According to HSE, the Al–vacancy pair in diamond cubic elemental silicon (charge -1, spin 1, about D3d symmetry, nucleus: Si with 4 Si at 2.35 to 2.36 Å, 3.96 Å from the atom with the most spin, mean of 12 alike) (remark: the ground state is unsure; the isotropic part lacks core polarization) has a ²⁹Si Fermi contact term of -4.30 MHz and an anisotropic HF interaction constant b for ²⁹Si (defined by A∥ = a + 2b) of -1.45 MHz.
At the r²SCAN level, an O atom (bonded to 1 In, 1 Ga and 1 Zn; to 2 In and 1 Zn without the defect; 2.55 Å from the defect) at interstitial H (charge -1; as H on metal; nearest metals In at 1.8 Å, In at 2.0 Å, Ga at 2.7 Å, Zn at 2.7 Å and Zn at 3.0 Å) in amorphous InGaZnO4 (a-InGaZnO4) (remark: not checked against measurements; a learned potential made the glass; usually not the lowest form at this charge; includes a lasting rearrangement of the glass; without the cell's charged background, about 0.2 eV higher per unit of positive charge; with the core hole its sign may differ) shows an O 1s binding energy shift without final-state effects, relative to the O average in the defect-free film of -0.69 eV and a change in the atom's initial-state O 1s binding energy on introducing the defect of -0.11 eV.
According to transition-state theory on HSE06-D3(BJ)//r²SCAN+rVV10, H2 adsorbed on amorphous SiO2 with 4.1 OH per nm², carrying the product of Mo(CO)6 → Mo(CO)5* + CO (1.45 nm² cell) (remark: not checked against measurements; one patch of a glass that a learned potential made; the slab has a lower form) has an Arrhenius activation energy E_a,des for desorption of the intact molecule, T = 250 °C of 0.01 eV, a log10(k_des/s⁻¹) for molecular desorption at 150 °C of 11.1, a log10(k_des/s⁻¹) for molecular desorption at 250 °C of 11.2, a log10(k_des/s⁻¹) for molecular desorption at 350 °C of 11.2 and a log10(k_des/s⁻¹) for molecular desorption at 450 °C of 11.2.
According to r²SCAN, an O interstitial in monoclinic hafnium(IV) oxide (P21/c, monoclinic) (total spin moment of 0 μB in the 0 charge state and 1 μB in the -1 charge state) (remark: a lower electronic state was found; one charge is never the lowest (negative U); one vibration describes it poorly; such values missed their lab check) has a HR factor, q = 0, starting at the q = -1 geometry of 62, an accepting-mode phonon energy ħΩ for charge state 0, along the 0/-1 configuration coordinate of 33 meV and an accepting-mode phonon energy ħΩ for charge state -1, along the 0/-1 configuration coordinate of 25 meV.
At the r²SCAN level, B on Ba's site in tetragonal BaTiO3 (P4mm) (remark: the perfect host is probably unstable at 0 K) shows a r_min(B–O), charge state q = +1 of 1.39 angstrom and a B dopant offset from the lattice site at q = +1 of 1.70 angstrom.
At the optB88-vdW//rev-vdW-DF2 level, the C2H5 + O → CH3CH + OH reaction with all species adsorbed on Mo(111) (remark: not checked against measurements) shows a ΔE of reaction with adsorbates at infinite separation of 0.58 eV.
At the one-shot HSE06 on r²SCAN+rVV10 orbitals and geometries level, a free-standing (100) film of 6 cation layers cut from polar orthorhombic (Pca21) ZrO2 (polar axis c, with 3 H2O taken up on each face per 26 Å² cell) (remark: not checked against measurements; some molecules are loosely bound and turn easily; sensitive to the arrangement of H; the k-mesh can miss a band edge) shows a higher of the two faces' vacuum levels minus the valence band edge energy of 7.45 eV, a depth of the valence band maximum below the lower of the two surface vacuum levels of 7.41 eV, an E_EA on the high-vacuum-level side of the film of 1.67 eV, an EA (lower-vacuum-level face) of 1.63 eV and a calculated VBM–CBM gap (counting any surface states) of 5.78 eV.
At the ωB97M-V/C-PCM//B3LYP-D4 level, the aqueous oxidation of the Si-Si bond of Si(BH3⁻)(SiH3)(OH)-SiH3 (a cluster model of silicon with boron) by H2O2 (one-step oxidation pathway at c_etchant = 1 M, model with 3 additional explicit H₂O) (remark: this method missed its lab check; the change with temperature is unreliable) shows a common logarithm of the transition-state theory (TST) rate per bond per second in 1 molar etchant at 80 °C of -7.0.
According to HSE, a Si dangling bond (backed by three Si, a model of the Pb1 centre) near the interface of SiO2 layer on Si(001) (model no. 2) (1.1 Å deep in Si, measured from interface 2) (remark: one site in one model; this method failed its lab check) has a thermodynamic charge-state transition energy (0/-1) measured from the valence band top of amorphous SiO2 of 4.85 eV and a (0/-1) charge transition level below the CBM of amorphous SiO2 of 2.62 eV.
According to r²SCAN, the Cu-decorated (11-21)[1-100] symmetric tilt grain boundary in hcp Ru (substitutional (Ru replaced), solute loading 4.77 atoms per nm²) has a minimum Cu–Ru separation of 2.47 angstrom, a Bader charge of the Cu solute of 0.07 e and a segregation-induced normal expansion of the grain boundary, relative to the undecorated boundary of -0.07 angstrom.
According to HSE, Tc substituting for Si in β-trisilicon tetranitride (P63/m, hexagonal) (ground-state configuration in each charge state) (remark: not checked against measurements) has a (0/−) CTL above the VBM of 3.11 eV, a shift per unit pressure of the (0/-1) defect level measured from the valence band edge, E_T − E_V of 5 meV/GPa and a d[E_C − ε(0/-1)]/dP of 9 meV/GPa.